Computed values

Q: What does PET-OMat-S (machine-learned potential) give for a freestanding sheet of CuO4Sn3 (remark: doubtful: the cell and its end members may not have kept one structure)?
A: The alloy formation energy referenced to the corresponding SnO and CuO sheets is 10.11 meV atom⁻¹.